Computed values

BaSrBiSbO₆ (space group No. 146), Pb_Bi defect, 1 in 4; DFT-LDA; computed widest band gap in the vicinity of the Fermi level: 1.384 eV; computed energy gap between occupied and unoccupied states: 0.000 eV
Pb₄Sn₂Se₅Te (space group No. 156); DD-PBE0; computed widest band gap in the vicinity of the Fermi level: 0.381 eV; computed energy gap between occupied and unoccupied states: 0.381 eV
thortveitite (scandium disilicate) (space group No. 12), Re_Sc defect, 1 in 8; TASK; computed widest band gap in the vicinity of the Fermi level: 2.716 eV; computed energy gap between occupied and unoccupied states: 1.442 eV
AlSeI (space group C2/m), S substituting for I, 1 in 12; HISS; computed widest band gap in the vicinity of the Fermi level: 3.022 eV; maximum atom-resolved spin moment: 0.205 μ_B
chalcopyrite magnesium germanium phosphide, W_Mg defect, 12.5% W; r²SCAN; computed widest band gap in the vicinity of the Fermi level: 0.511 eV; computed energy gap between occupied and unoccupied states: 0.317 eV [measured: undoped MgGeP2 (sphalerite, F-43m): band gap = 2.0 eV]
AgNO₃ (silver nitrate) (space group No. 167), Hg_Ag defect, 1 in 6; HSE (remark: doubtful); computed widest band gap in the vicinity of the Fermi level: 1.055 eV
WMo₃S₃Te₅ (space group No. 6), P_S defect (site 1 of 3), 16.7% P; HSE; computed widest band gap in the vicinity of the Fermi level: 0.488 eV; computed energy gap between occupied and unoccupied states: 0.000 eV
ScAl2GaO6 (space group R3), Sn substituting for Al (site 2 of 2), 1 in 8; HSE; computed widest band gap in the vicinity of the Fermi level: 3.589 eV; computed energy gap between occupied and unoccupied states: 0.949 eV; total magnetization of the cell: 0.988 μ_B; maximum atom-resolved spin moment: 0.358 μ_B